Relaxed structures from a DFT study of HCOOH adsorbed on Rh(111) precovered with 1.9 (MeCp) per nm²

They can include metastable forms and reference structures, such as a clean host or a free molecule. Learned potentials proposed many of the starting structures, and made any amorphous part.

A slab (C19H23O2Rh100), relaxed in rev-vdW-DF2 with the first 50 atoms held:
144
Lattice="13.4753 0 0 -6.7377 11.67 0 0 0 25" pbc="T T F"
Rh 0 1.556 6
Rh 2.695 1.556 6
Rh 5.39 1.556 6
Rh 8.085 1.556 6
Rh 10.78 1.556 6
Rh -1.347 3.89 6
Rh 1.348 3.89 6
Rh 4.043 3.89 6
Rh 6.738 3.89 6
Rh 9.433 3.89 6
Rh -2.695 6.224 6
Rh 0 6.224 6
Rh 2.695 6.224 6
Rh 5.39 6.224 6
Rh 8.085 6.224 6
Rh -4.043 8.558 6
Rh -1.347 8.558 6
Rh 1.348 8.558 6
Rh 4.043 8.558 6
Rh 6.738 8.558 6
Rh -5.39 10.892 6
Rh -2.695 10.892 6
Rh 0 10.892 6
Rh 2.695 10.892 6
Rh 5.39 10.892 6
Rh 1.348 0.778 8.2
Rh 4.043 0.778 8.2
Rh 6.738 0.778 8.2
Rh 9.433 0.778 8.2
Rh 12.128 0.778 8.2
Rh 0 3.112 8.2
Rh 2.695 3.112 8.2
Rh 5.39 3.112 8.2
Rh 8.085 3.112 8.2
Rh 10.78 3.112 8.2
Rh -1.347 5.446 8.2
Rh 1.348 5.446 8.2
Rh 4.043 5.446 8.2
Rh 6.738 5.446 8.2
Rh 9.433 5.446 8.2
Rh -2.695 7.78 8.2
Rh 0 7.78 8.2
Rh 2.695 7.78 8.2
Rh 5.39 7.78 8.2
Rh 8.085 7.78 8.2
Rh -4.043 10.114 8.2
Rh -1.347 10.114 8.2
Rh 1.348 10.114 8.2
Rh 4.043 10.114 8.2
Rh 6.738 10.114 8.2
Rh -0.005 9.329 10.348
Rh 10.786 0.002 10.37
Rh 1.341 2.338 10.369
Rh 4.044 2.349 10.368
Rh 6.746 2.334 10.352
Rh 9.451 2.34 10.377
Rh 12.116 2.329 10.378
Rh -2.693 4.681 10.373
Rh 0.007 4.659 10.364
Rh 2.696 4.669 10.372
Rh 5.379 4.666 10.365
Rh 8.086 4.679 10.37
Rh -4.041 7.002 10.375
Rh -1.359 6.986 10.381
Rh 1.361 6.994 10.37
Rh 4.033 7.006 10.376
Rh 6.74 6.991 10.376
Rh -5.383 9.326 10.356
Rh -2.705 9.336 10.389
Rh 2.699 9.345 10.358
Rh 5.397 9.345 10.38
Rh -4.038 11.668 10.381
Rh -1.355 11.667 10.369
Rh 1.359 11.666 10.356
Rh 6.728 11.663 10.38
Rh 2.692 1.543 12.506
Rh 0.016 1.572 12.512
Rh 5.408 1.563 12.513
Rh 8.059 1.571 12.508
Rh -1.337 3.899 12.516
Rh 6.732 3.872 12.508
Rh 9.433 3.878 12.506
Rh -0.009 6.232 12.507
Rh 5.399 6.23 12.501
Rh -1.315 8.571 12.501
Rh 1.346 8.571 12.513
Rh 4.038 8.551 12.507
Rh 6.726 8.571 12.508
Rh -5.391 10.885 12.517
Rh 0.007 10.892 12.504
Rh 1.336 3.883 12.631
Rh -4.048 8.563 12.611
Rh -2.682 10.903 12.632
Rh 2.675 10.884 12.595
Rh 10.769 1.57 12.699
Rh 4.051 3.875 12.693
Rh -2.678 6.231 12.737
Rh 2.688 6.248 12.696
Rh 8.063 6.214 12.682
Rh 5.396 10.885 12.709
H 2.194 0.199 14.432
C -4.092 7.95 14.642
C 10.01 0.923 14.676
C 11.41 1.242 14.736
C 3.212 3.619 14.692
C 1.838 4.191 14.672
C 4.181 4.68 14.714
C 2.041 5.666 14.687
C 8.631 5.697 14.709
C 10.107 5.695 14.74
C 3.449 5.962 14.712
C 8.197 7.069 14.679
C 4.473 10.566 14.686
C 3.093 11.118 14.652
C 5.427 11.64 14.743
C -2.905 7.059 14.76
O -2.403 10.88 14.829
H 9.218 1.58 15.043
H 7.226 7.415 15.042
H 3.399 2.621 15.09
H 5.192 4.584 15.114
H 8.041 4.864 15.094
H 1.278 6.339 15.082
H 3.88 6.881 15.113
H -1.259 8.451 15.06
H 4.669 9.561 15.069
H 11.816 2.16 15.161
H -2.8 4.86 15.159
H -4.111 8.88 15.219
H 6.425 11.555 15.174
H 1.941 9.412 15.334
H 1.043 10.946 15.342
H -0.19 4.052 15.421
H -0.881 6.747 15.444
O 2.367 0.161 15.462
H 0.715 2.515 15.463
C -1.667 7.514 15.481
C 2.03 10.493 15.528
C 0.8 3.603 15.602
C -3.191 11.297 15.68
H -1.913 7.71 16.543
H 2.282 10.634 16.598
H 1.078 3.793 16.657
H -2.938 11.247 16.754

A slab (C19H23O2Rh100), relaxed in rev-vdW-DF2 with the first 50 atoms held:
144
Lattice="13.4753 0 0 -6.7377 11.67 0 0 0 25" pbc="T T F"
Rh 0 1.556 6
Rh 2.695 1.556 6
Rh 5.39 1.556 6
Rh 8.085 1.556 6
Rh 10.78 1.556 6
Rh -1.347 3.89 6
Rh 1.348 3.89 6
Rh 4.043 3.89 6
Rh 6.738 3.89 6
Rh 9.433 3.89 6
Rh -2.695 6.224 6
Rh 0 6.224 6
Rh 2.695 6.224 6
Rh 5.39 6.224 6
Rh 8.085 6.224 6
Rh -4.043 8.558 6
Rh -1.347 8.558 6
Rh 1.348 8.558 6
Rh 4.043 8.558 6
Rh 6.738 8.558 6
Rh -5.39 10.892 6
Rh -2.695 10.892 6
Rh 0 10.892 6
Rh 2.695 10.892 6
Rh 5.39 10.892 6
Rh 1.348 0.778 8.2
Rh 4.043 0.778 8.2
Rh 6.738 0.778 8.2
Rh 9.433 0.778 8.2
Rh 12.128 0.778 8.2
Rh 0 3.112 8.2
Rh 2.695 3.112 8.2
Rh 5.39 3.112 8.2
Rh 8.085 3.112 8.2
Rh 10.78 3.112 8.2
Rh -1.347 5.446 8.2
Rh 1.348 5.446 8.2
Rh 4.043 5.446 8.2
Rh 6.738 5.446 8.2
Rh 9.433 5.446 8.2
Rh -2.695 7.78 8.2
Rh 0 7.78 8.2
Rh 2.695 7.78 8.2
Rh 5.39 7.78 8.2
Rh 8.085 7.78 8.2
Rh -4.043 10.114 8.2
Rh -1.347 10.114 8.2
Rh 1.348 10.114 8.2
Rh 4.043 10.114 8.2
Rh 6.738 10.114 8.2
Rh -5.385 9.325 10.348
Rh 5.386 0.002 10.377
Rh 10.781 0.002 10.375
Rh 1.339 2.331 10.353
Rh 4.049 2.344 10.361
Rh 6.744 2.341 10.376
Rh 9.445 2.334 10.366
Rh 12.115 2.337 10.378
Rh -2.697 4.68 10.368
Rh -0.002 4.679 10.373
Rh 2.706 4.666 10.359
Rh 5.393 4.668 10.371
Rh 8.073 4.661 10.371
Rh -1.345 7.001 10.372
Rh 1.339 6.988 10.385
Rh 4.055 7.002 10.373
Rh 6.724 6.998 10.374
Rh 9.437 6.99 10.372
Rh -2.686 9.338 10.386
Rh -0.004 9.328 10.362
Rh 2.694 9.339 10.366
Rh 5.389 9.356 10.374
Rh -4.034 11.663 10.379
Rh 1.354 11.665 10.362
Rh 6.724 11.665 10.369
Rh 5.391 1.536 12.507
Rh 0.026 1.571 12.508
Rh 2.684 1.571 12.517
Rh 8.073 1.56 12.504
Rh -1.343 3.883 12.505
Rh 1.36 3.88 12.512
Rh 9.43 3.892 12.504
Rh 2.687 6.226 12.504
Rh 8.093 6.238 12.504
Rh 4.046 8.546 12.502
Rh -4.077 8.57 12.507
Rh 1.365 8.574 12.507
Rh 6.748 8.579 12.516
Rh -5.397 10.881 12.512
Rh 0.008 10.891 12.516
Rh 4.026 3.883 12.616
Rh -1.327 8.559 12.595
Rh -2.699 10.903 12.636
Rh 2.683 10.882 12.62
Rh 10.774 1.579 12.683
Rh 6.742 3.872 12.69
Rh -2.714 6.224 12.68
Rh 0.02 6.221 12.734
Rh 5.391 6.239 12.703
Rh 5.393 10.888 12.745
H 2.091 0.242 14.426
C -1.321 7.963 14.634
C 3.181 11.215 14.647
C 10.058 1.018 14.677
C 11.456 1.356 14.718
C 5.858 3.563 14.678
C 4.5 4.168 14.665
C 6.853 4.601 14.717
C 4.737 5.636 14.689
C -2.172 5.747 14.713
C -0.697 5.68 14.739
C 6.15 5.901 14.719
C -2.545 7.137 14.673
C 12.222 0.095 14.755
C -0.177 7.023 14.757
C 4.557 10.665 14.769
O -2.533 10.865 14.847
H 9.256 1.67 15.029
H -3.503 7.527 15.022
H 11.861 2.29 15.113
H 6.021 2.548 15.051
H 7.858 4.483 15.127
H -2.798 4.946 15.113
H 3.987 6.315 15.097
H 6.604 6.806 15.126
H 1.505 8.357 15.071
H 4.199 8.551 15.067
H 13.222 0.038 15.186
H -0.161 4.821 15.15
H -1.291 8.919 15.169
H 2.368 10.745 15.216
H 3.297 2.526 15.417
H 2.464 4.089 15.404
H 1.837 6.644 15.442
H 5.865 9.076 15.428
O 2.223 0.134 15.456
C 1.071 7.43 15.488
C 4.808 9.371 15.489
C 3.437 3.603 15.581
C -3.356 11.237 15.685
H 3.718 3.764 16.64
H 0.83 7.622 16.552
H 4.53 9.48 16.555
H -3.152 11.11 16.764

A slab (C19H23O2Rh100), relaxed in rev-vdW-DF2 with the first 50 atoms held:
144
Lattice="13.4753 0 0 -6.7377 11.67 0 0 0 25" pbc="T T F"
Rh 0 1.556 6
Rh 2.695 1.556 6
Rh 5.39 1.556 6
Rh 8.085 1.556 6
Rh 10.78 1.556 6
Rh -1.347 3.89 6
Rh 1.348 3.89 6
Rh 4.043 3.89 6
Rh 6.738 3.89 6
Rh 9.433 3.89 6
Rh -2.695 6.224 6
Rh 0 6.224 6
Rh 2.695 6.224 6
Rh 5.39 6.224 6
Rh 8.085 6.224 6
Rh -4.043 8.558 6
Rh -1.347 8.558 6
Rh 1.348 8.558 6
Rh 4.043 8.558 6
Rh 6.738 8.558 6
Rh -5.39 10.892 6
Rh -2.695 10.892 6
Rh 0 10.892 6
Rh 2.695 10.892 6
Rh 5.39 10.892 6
Rh 1.348 0.778 8.2
Rh 4.043 0.778 8.2
Rh 6.738 0.778 8.2
Rh 9.433 0.778 8.2
Rh 12.128 0.778 8.2
Rh 0 3.112 8.2
Rh 2.695 3.112 8.2
Rh 5.39 3.112 8.2
Rh 8.085 3.112 8.2
Rh 10.78 3.112 8.2
Rh -1.347 5.446 8.2
Rh 1.348 5.446 8.2
Rh 4.043 5.446 8.2
Rh 6.738 5.446 8.2
Rh 9.433 5.446 8.2
Rh -2.695 7.78 8.2
Rh 0 7.78 8.2
Rh 2.695 7.78 8.2
Rh 5.39 7.78 8.2
Rh 8.085 7.78 8.2
Rh -4.043 10.114 8.2
Rh -1.347 10.114 8.2
Rh 1.348 10.114 8.2
Rh 4.043 10.114 8.2
Rh 6.738 10.114 8.2
Rh 5.381 0.005 10.382
Rh 10.785 0.001 10.373
Rh 1.343 2.335 10.364
Rh 4.048 2.34 10.355
Rh 6.748 2.341 10.382
Rh 9.441 2.33 10.357
Rh 12.125 2.335 10.37
Rh -2.692 4.671 10.354
Rh -0.005 4.665 10.358
Rh 2.685 4.653 10.396
Rh 5.392 4.666 10.368
Rh 8.072 4.658 10.385
Rh -1.349 7.009 10.369
Rh 1.338 6.995 10.384
Rh 4.051 6.998 10.373
Rh 6.722 6.995 10.372
Rh 9.423 7.008 10.378
Rh -5.38 9.322 10.369
Rh -2.698 9.337 10.368
Rh -0.006 9.338 10.358
Rh 2.693 9.353 10.379
Rh 5.392 9.35 10.375
Rh -4.024 11.659 10.373
Rh 1.355 11.658 10.378
Rh 6.733 11.662 10.382
Rh 0.028 1.543 12.498
Rh 2.709 1.549 12.503
Rh 5.393 1.541 12.514
Rh 8.079 1.568 12.51
Rh 9.454 3.884 12.514
Rh -2.718 6.198 12.496
Rh 8.092 6.237 12.506
Rh 2.68 6.25 12.506
Rh 4.044 8.541 12.504
Rh 1.344 8.565 12.516
Rh 6.736 8.556 12.513
Rh -5.402 10.887 12.501
Rh 0.018 10.9 12.512
Rh 10.785 1.579 12.583
Rh 1.359 3.848 12.582
Rh 4.043 3.884 12.57
Rh -0.004 6.248 12.555
Rh -1.343 8.559 12.571
Rh -1.33 3.921 12.661
Rh 6.754 3.879 12.728
Rh 5.392 6.233 12.714
Rh -4.052 8.554 12.713
Rh -2.688 10.908 12.731
Rh 2.684 10.892 12.737
Rh 5.397 10.886 12.712
C -0.457 4.23 14.528
C 10.821 1.08 14.627
O 0.731 3.645 14.578
C 4.432 4.161 14.623
C -1.785 8.788 14.619
C 9.622 0.223 14.706
C 11.98 0.161 14.692
C 5.768 3.54 14.702
C 4.664 5.62 14.692
O -0.309 5.711 14.712
C 6.08 5.867 14.747
C -3.158 8.241 14.69
C -4.092 9.333 14.748
C -1.932 10.254 14.703
C 4.759 10.478 14.749
C 6.785 4.558 14.789
C 3.273 10.508 14.793
C -3.327 10.607 14.791
H 12.954 0.486 15.064
H 8.664 0.597 15.076
H 5.916 2.519 15.063
H 3.572 3.713 15.133
H 0.606 5.806 15.059
H 3.906 6.311 15.068
H -3.358 7.235 15.063
H -0.971 8.278 15.146
H -1.13 10.9 15.071
H 1.902 0.453 15.172
H 10.846 2.033 15.167
H 8.844 5.097 15.2
H 6.532 6.765 15.175
H 2.741 8.45 15.211
H -5.096 9.264 15.173
H 5.32 9.642 15.174
H -1.188 3.894 15.293
H 3.574 0.996 15.428
H 8.473 3.374 15.434
H 1.414 9.613 15.439
C 2.893 0.138 15.536
C 8.072 4.392 15.55
C 2.498 9.468 15.557
H 7.899 4.577 16.627
H 2.743 9.535 16.634
H -3.934 11.57 16.613

A slab (C19H23O2Rh100), relaxed in rev-vdW-DF2 with the first 50 atoms held:
144
Lattice="13.4753 0 0 -6.7377 11.67 0 0 0 25" pbc="T T F"
Rh 0 1.556 6
Rh 2.695 1.556 6
Rh 5.39 1.556 6
Rh 8.085 1.556 6
Rh 10.78 1.556 6
Rh -1.347 3.89 6
Rh 1.348 3.89 6
Rh 4.043 3.89 6
Rh 6.738 3.89 6
Rh 9.433 3.89 6
Rh -2.695 6.224 6
Rh 0 6.224 6
Rh 2.695 6.224 6
Rh 5.39 6.224 6
Rh 8.085 6.224 6
Rh -4.043 8.558 6
Rh -1.347 8.558 6
Rh 1.348 8.558 6
Rh 4.043 8.558 6
Rh 6.738 8.558 6
Rh -5.39 10.892 6
Rh -2.695 10.892 6
Rh 0 10.892 6
Rh 2.695 10.892 6
Rh 5.39 10.892 6
Rh 1.348 0.778 8.2
Rh 4.043 0.778 8.2
Rh 6.738 0.778 8.2
Rh 9.433 0.778 8.2
Rh 12.128 0.778 8.2
Rh 0 3.112 8.2
Rh 2.695 3.112 8.2
Rh 5.39 3.112 8.2
Rh 8.085 3.112 8.2
Rh 10.78 3.112 8.2
Rh -1.347 5.446 8.2
Rh 1.348 5.446 8.2
Rh 4.043 5.446 8.2
Rh 6.738 5.446 8.2
Rh 9.433 5.446 8.2
Rh -2.695 7.78 8.2
Rh 0 7.78 8.2
Rh 2.695 7.78 8.2
Rh 5.39 7.78 8.2
Rh 8.085 7.78 8.2
Rh -4.043 10.114 8.2
Rh -1.347 10.114 8.2
Rh 1.348 10.114 8.2
Rh 4.043 10.114 8.2
Rh 6.738 10.114 8.2
Rh 10.785 0.001 10.369
Rh 1.341 2.338 10.368
Rh 4.044 2.35 10.369
Rh 6.745 2.335 10.355
Rh 9.45 2.341 10.377
Rh 12.116 2.328 10.376
Rh -2.695 4.68 10.371
Rh 0.007 4.659 10.363
Rh 2.696 4.669 10.371
Rh 5.378 4.666 10.367
Rh 8.085 4.68 10.374
Rh -4.041 7.002 10.376
Rh -1.351 6.99 10.374
Rh 1.363 6.995 10.369
Rh 4.034 7.005 10.377
Rh 6.747 6.987 10.382
Rh -5.383 9.325 10.357
Rh -2.704 9.337 10.387
Rh -0.005 9.329 10.351
Rh 2.699 9.344 10.357
Rh 5.395 9.344 10.377
Rh -4.037 11.668 10.381
Rh -1.355 11.669 10.37
Rh 1.359 11.667 10.357
Rh 6.727 11.661 10.38
Rh 2.692 1.542 12.507
Rh 0.015 1.57 12.511
Rh 5.408 1.565 12.514
Rh 8.057 1.571 12.509
Rh -1.337 3.893 12.511
Rh 6.732 3.879 12.514
Rh 9.427 3.878 12.507
Rh -0.006 6.234 12.506
Rh 5.403 6.228 12.502
Rh -1.312 8.57 12.502
Rh 1.346 8.571 12.513
Rh 4.038 8.55 12.506
Rh 6.728 8.573 12.504
Rh -5.391 10.887 12.517
Rh 0.006 10.891 12.505
Rh 1.335 3.88 12.622
Rh -4.056 8.564 12.61
Rh -2.681 10.901 12.631
Rh 2.673 10.885 12.593
Rh 10.767 1.571 12.698
Rh 4.049 3.878 12.698
Rh -2.671 6.224 12.683
Rh 2.689 6.246 12.696
Rh 8.069 6.222 12.739
Rh 5.394 10.887 12.71
H 2.213 0.188 14.437
C -4.043 7.955 14.639
C 10.004 0.929 14.674
C 11.406 1.243 14.736
C 3.192 3.615 14.692
C 1.813 4.175 14.667
C 4.15 4.685 14.722
C 2.001 5.649 14.681
C -3.223 5.729 14.714
C 8.776 5.68 14.74
C 3.405 5.961 14.719
C -2.829 7.112 14.679
C 4.458 10.568 14.685
C 3.082 11.125 14.651
C 5.418 11.637 14.743
C 8.274 7.031 14.758
O -2.39 10.855 14.827
H 9.215 1.59 15.041
H -1.869 7.491 15.037
H 3.386 2.618 15.091
H 5.159 4.592 15.127
H 8.232 4.826 15.15
H -2.609 4.917 15.11
H 1.221 6.313 15.063
H 3.82 6.884 15.127
H 6.655 8.425 15.084
H 4.644 9.562 15.071
H 11.815 2.159 15.161
H -4.07 8.886 15.216
H 6.415 11.549 15.178
H 1.93 9.422 15.337
H 1.03 10.955 15.338
H 0.691 2.489 15.439
H -0.211 4.03 15.417
H 6.232 6.723 15.412
O 2.386 0.147 15.466
C 7.036 7.467 15.486
C 2.017 10.504 15.527
C 0.777 3.575 15.591
C -3.175 11.274 15.681
H 1.058 3.753 16.648
H 7.272 7.625 16.556
H 2.269 10.65 16.596
H -2.921 11.217 16.754
